Task: estimate the DFT (r2SCAN) result for La2PtAuAl6 (P4mm).
Answer: unscreened plasma frequency 3.97 eV, Fermi-surface rms average of v$_{F}$ 5.49 ×10⁵ m/s, ρ$_{0λ}$ product 18.7 ×10⁻¹⁶ Ω m², ω$_{p}$,min 3.41 eV, highest plasma frequency ω$_{p}$ in any direction 4.22 eV and electrical resistivity times electron mean free path (ρ·λ) for transport along the best axis 17.1 ×10⁻¹⁶ Ω m²